crystal & space group & case & theory & result & lab value \\
\hline
HgZnS2 & P3m1, no. 156 & +1% biaxial strain in the (11-20) plane & PBE & effective mass of electrons 0.07 m0 & - \\
Pt2Pd2GeSi & Cm, no. 8 & -1.2% uniaxial strain along [010] & PBEsol & N(E) within ~0.4 eV of EF 0.312 states/eV per atom; energy difference ΔE with respect to the unstrained lattice 0.658 meV atom⁻¹; uniaxial stress (+ tensile, − compressive) -1.255 GPa & - \\
wurtzite MgS & - & +1.6% biaxial strain in the (0001) plane & PBE0@PBE & computed smallest valence-to-conduction band gap at the same k-point 4.979 eV & - \\
Rb2SiF6 & Fm-3m, no. 225 & - & PBEsol & lowest zone-centre optic mode frequency (negative when imaginary) 68.50 cm-1; one-third of the trace of the high-frequency dielectric tensor 1.956; orientationally averaged refractive index in the long-wavelength limit 1.399; extraordinary minus ordinary refractive index 0.000 & refractive index = 1.3534 (at 589 nm) \\